Calculated properties

* bare Ru(0001) versus methylated amorphous SiO2 (a model of SiOCH), with 2.8 Si-CH3 and 1.4 OH per nm², initial uptake of tricarbonyl(trimethylenemethane)ruthenium after the inhibitor butylphosphonic acid (100 Pa; a layer with a one-molecule gap in each cell wherever it stays, which leaves SiOCH with none), precursor at 10 Pa: transition-state theory on r²SCAN+rVV10 (no better than guessing on published processes) (remark: this method missed its lab check on sticking probabilities; first steps on ideal surfaces, not a film's selectivity; one patch of a glass that a learned potential made; the limits are for a further step that takes 1 s or no time; the slab may have a lower form; this approach missed its lab check on selectivity; uptake on Ru(0001) is rough; uptake on SiOCH may be too low) minimum log10 ratio of the uptake rate on Ru(0001) to that on SiOCH at 250 °C -10.1, upper bound on log10 of the uptake-rate ratio, Ru(0001) to SiOCH, at 250 °C -8.7